First-principles data

monoclinic HfO2(-111) hydroxylated to 2.3 bridged and 2.3 terminal OH groups/nm², surface Hf atom (bonded to 6 O and H; 1.9 Å below the adsorbate-free surface's top heavy atom) beside intact adsorbed B2H6, coverage 0.76 per nm²
functional: HSE06 ΔSCF on r2SCAN+rVV10 geometries
remark: its lab check passed, but had no case like this; its calibration, in a metal, may not carry over; at best metastable, as a reacted form is lower; less sure for a transition metal in a compound
core-level Hf 4f7/2 binding energy (from the vacuum level of the adsorbate-free surface, calibrated to one measured line): 21.50 eV